Calculated properties

Crystal; Symmetry; System; Functional; Result
Bi2MgO5; Cmcm, no. 63; -; DFT (LDA); N(E) within ~0.4 eV of E_F 0.310 states/eV per atom
ordered In0.5Ga0.25Al0.25N; I-4, no. 82; -1.5% biaxial strain in the (001) plane; GFN1-xTB (tight binding); "E_strain 2.446 meV per atom; average of the two in-plane principal stresses (tension taken as positive) -1.796 GPa"
hexagonal-diamond Ge; -; -; PET-MAD-S 1.6 (machine-learned potential); min. optical phonon freq. at Γ (imag. as negative) 61.02 1/cm
CoCuSi2; Pmn21; on the lattice of CoAuSi2; DFT (PBE); "mean nearest-neighbor separation 2.364 Å; ⟨d⟩ from the Cu site to its 10 NNs 2.639 Å"
Pb2HfTiO6; P4/mmm; -; DFT (PBE); "mass per unit volume 9.053 g/cm^3; mean nearest-neighbor separation 2.161 Å; cell parameter a 4.089 Å; length of lattice vector c 8.082 Å; ⟨d⟩ from the Hf site to its 6 NNs 2.068 Å"
AgCl3Li2; Immm, no. 71; -; PW91; calculated band gap E_g 2.6 eV
Br2HfMnO2; Pmm2, no. 25; +2.4% uniaxial strain along [010]; rev-vdW-DF2; "maximum first-shell bond length around manganese 2.511 Å; mean strain normal to the load axis -0.698 %"
BiIn3Ni8; P-6m2, no. 187; -; DFT (PBE); "cell parameter a 4.353 Å; length of lattice vector c 10.63 Å; mass per unit volume 9.737 g/cm^3; mean nearest-neighbor separation 2.543 Å"